{"formula": "Ga2AuMg2", "sg": "No. 12", "xc": "r²SCAN", "electron occupation of the 5d subshell per gold atom": 9.7, "occupied Au 5d band centre relative to EF [eV]": -5.46, "electron occupation of the 4s subshell per gallium atom": 1.3, "occupied Ga 4s band centre relative to EF [eV]": -6.61, "electron occupation of the 4p subshell per gallium atom": 2.8, "occupied Ga 4p band centre relative to EF [eV]": -3.37}
{"formula": "PbMnSe2O8", "sg": "No. 155", "xc": "r²SCAN+U", "electron occupation of the 4p subshell per selenium atom": 1.4, "occupied Se 4p band center relative to the valence band maximum [eV]": -6.21, "electron occupation of the 2p subshell per oxygen atom": 4.9, "occupied O 2p band center relative to the valence band maximum [eV]": -3.10}